DFT results

compound	space group	theory	result
Zr2N	P42/mnm	r²SCAN	elongation of the equilibrium crystal shape 1.05; flatness of the Wulff construction 1; fraction of the Wulff shape covered by the predominant {hkl} family 43 %; mean specific surface energy of the Wulff polyhedron 2.074 J m⁻²; 5 nm particle formation energy -1.118 eV per atom; Wulff crystal sphericity 0.95
Mn5Ni8Sn3	R-3m	r2SCAN+rVV10	elongation of the equilibrium crystal shape 1; flatness of the Wulff construction 1; mean specific surface energy of the Wulff polyhedron 1.753 J m⁻²; 5 nm particle formation energy -0.070 eV per atom
ilmenite-type CuVO₃	R3̄	r2SCAN+U	elongation of the equilibrium crystal shape 1; flatness of the Wulff construction 1.486; fraction of the Wulff shape covered by the predominant {hkl} family 37 %; mean specific surface energy of the Wulff polyhedron 0.58 J m⁻²; 5 nm particle formation energy -1.748 eV per atom; Wulff crystal sphericity 0.91
CuHgInTe₃	Cm	r2SCAN+rVV10	elongation of the equilibrium crystal shape 1.11; flatness of the Wulff construction 1.026; mean specific surface energy of the Wulff polyhedron 0.42 J m⁻²; 5 nm particle formation energy -0.167 eV per atom; Wulff crystal sphericity 0.93